Formula	Space group	Theory	Result
Sc₂WC₂ (scandium tungsten carbide)	C2/c, No. 15	the Boltzmann equation for a metal (on r2SCAN's electron-phonon coupling, with PBEsol's spin-orbit correction)	electronic mean free path ℓ at T = 300 K from r²SCAN, with any spin–orbit coupling correction included 6.1 nm; ρph(300 K) 36.29 uOhm cm; line resistivity at 8 nm linewidth and 300 K (square cross-section, r2SCAN with any spin-orbit coupling correction) 54.7 uOhm cm; Drude relaxation time at 300 K (r2SCAN, with any spin-orbit correction) 15.7 fs; maximum-to-minimum directional resistivity ratio from r2SCAN with any spin-orbit coupling correction 1.38; lowest principal value of ρe-ph at 300 K from r2SCAN with any correction for spin-orbit interaction 30.25 uOhm cm
Nb₁₃Pd₃ intermetallic	Amm2, No. 38	phonons alone in r2SCAN, at 300 K	electronic mean free path ℓ at T = 300 K from r²SCAN, with any spin–orbit coupling correction included 3.3 nm; resistivity due to phonon scattering at 300 K, calculated with the r2SCAN functional and any correction for spin-orbit interaction 41.32 uOhm cm
YPt₃Ge (yttrium platinum germanide)	P4mm, No. 99	the Boltzmann equation for a metal (on r2SCAN's electron-phonon coupling, with PBEsol's spin-orbit correction)	electronic mean free path ℓ at T = 300 K from r²SCAN, with any spin–orbit coupling correction included 7.4 nm; ρph(300 K) 22.13 uOhm cm; line resistivity at 8 nm linewidth and 300 K (square cross-section, r2SCAN with any spin-orbit coupling correction) 25.6 uOhm cm; Drude relaxation time at 300 K (r2SCAN, with any spin-orbit correction) 11.0 fs; maximum-to-minimum directional resistivity ratio from r2SCAN with any spin-orbit coupling correction 1.75; lowest principal value of ρe-ph at 300 K from r2SCAN with any correction for spin-orbit interaction 15.79 uOhm cm
Ba₄O₃ (barium oxide)	R3̄m, No. 166	phonons alone in r2SCAN, at 300 K	electronic mean free path ℓ at T = 300 K from r²SCAN, with any spin–orbit coupling correction included 4.3 nm; resistivity due to phonon scattering at 300 K, calculated with the r2SCAN functional and any correction for spin-orbit interaction 82.96 uOhm cm
ZrRh₂Cu intermetallic	P4/mmm, No. 123	phonons alone in r2SCAN, at 300 K	electronic mean free path ℓ at T = 300 K from r²SCAN, with any spin–orbit coupling correction included 7.9 nm; resistivity due to phonon scattering at 300 K, calculated with the r2SCAN functional and any correction for spin-orbit interaction 19.23 uOhm cm
Ag1 Sb1 Te1	C2/m, No. 12	the Boltzmann equation for a metal (on r2SCAN's electron-phonon coupling, with PBEsol's spin-orbit correction)	electronic mean free path ℓ at T = 300 K from r²SCAN, with any spin–orbit coupling correction included 7.0 nm; resistivity due to phonon scattering at 300 K, calculated with the r2SCAN functional and any correction for spin-orbit interaction 120.42 uOhm cm; line resistivity at 8 nm linewidth and 300 K (square cross-section, r2SCAN with any spin-orbit coupling correction) 167.6 uOhm cm; Drude relaxation time at 300 K (r2SCAN, with any spin-orbit correction) 12.4 fs; resistivity anisotropy ρ_max/ρ_min 4.35; intrinsic (phonon-limited) resistivity along the easy transport direction at 300 K 63.95 uOhm cm
Pd4SnSb3	Imm2	the Boltzmann equation for a metal (on r2SCAN's electron-phonon coupling, with PBEsol's spin-orbit correction)	electronic mean free path ℓ at T = 300 K from r²SCAN, with any spin–orbit coupling correction included 7.5 nm; resistivity due to phonon scattering at 300 K, calculated with the r2SCAN functional and any correction for spin-orbit interaction 18.83 uOhm cm; line resistivity at 8 nm linewidth and 300 K (square cross-section, r2SCAN with any spin-orbit coupling correction) 32.0 uOhm cm; Drude relaxation time at 300 K (r2SCAN, with any spin-orbit correction) 8.0 fs; resistivity anisotropy ρ_max/ρ_min 1.36; intrinsic (phonon-limited) resistivity along the easy transport direction at 300 K 16.91 uOhm cm
LaY₂Ge₄ (lanthanum yttrium germanide)	Immm, No. 71	phonons alone in r2SCAN, at 300 K	electronic mean free path ℓ at T = 300 K from r²SCAN, with any spin–orbit coupling correction included 5.6 nm; ρph(300 K) 55.61 uOhm cm
Hf2SnC MAX phase	P63/mmc	the Boltzmann equation for a metal (on r2SCAN's electron-phonon coupling, with PBEsol's spin-orbit correction)	electronic mean free path ℓ at T = 300 K from r²SCAN, with any spin–orbit coupling correction included 8.9 nm; ρph(300 K) 17.04 uOhm cm; line resistivity at 8 nm linewidth and 300 K (square cross-section, r2SCAN with any spin-orbit coupling correction) 25.0 uOhm cm; Drude relaxation time at 300 K (r2SCAN, with any spin-orbit correction) 11.2 fs; maximum-to-minimum directional resistivity ratio from r2SCAN with any spin-orbit coupling correction 2.53; lowest principal value of ρe-ph at 300 K from r2SCAN with any correction for spin-orbit interaction 13.60 uOhm cm
Ge1 Sc2 Te1	R3̄m, No. 166	the Boltzmann equation for a metal (on r2SCAN's electron-phonon coupling, with PBEsol's spin-orbit correction)	electronic mean free path ℓ at T = 300 K from r²SCAN, with any spin–orbit coupling correction included 24.3 nm; resistivity due to phonon scattering at 300 K, calculated with the r2SCAN functional and any correction for spin-orbit interaction 25.45 uOhm cm; line resistivity at 8 nm linewidth and 300 K (square cross-section, r2SCAN with any spin-orbit coupling correction) 92.4 uOhm cm; τ_Drude(300 K) 42.3 fs; maximum-to-minimum directional resistivity ratio from r2SCAN with any spin-orbit coupling correction 1.11; lowest principal value of ρe-ph at 300 K from r2SCAN with any correction for spin-orbit interaction 24.59 uOhm cm
Ta₅Ga₂C₃ (tantalum gallium carbide)	R3̄m, No. 166	the Boltzmann equation for a metal (on r2SCAN's electron-phonon coupling, with PBEsol's spin-orbit correction)	electronic mean free path ℓ at T = 300 K from r²SCAN, with any spin–orbit coupling correction included 9.4 nm; ρph(300 K) 35.51 uOhm cm; line resistivity at 8 nm linewidth and 300 K (square cross-section, r2SCAN with any spin-orbit coupling correction) 45.0 uOhm cm; Drude relaxation time at 300 K (r2SCAN, with any spin-orbit correction) 14.9 fs; maximum-to-minimum directional resistivity ratio from r2SCAN with any spin-orbit coupling correction 6.47; lowest principal value of ρe-ph at 300 K from r2SCAN with any correction for spin-orbit interaction 25.50 uOhm cm
ZrTiN₂ (zirconium titanium nitride)	P4/mmm, No. 123	phonons alone in r2SCAN, at 300 K	electronic mean free path ℓ at T = 300 K from r²SCAN, with any spin–orbit coupling correction included 2.8 nm; resistivity due to phonon scattering at 300 K, calculated with the r2SCAN functional and any correction for spin-orbit interaction 25.14 uOhm cm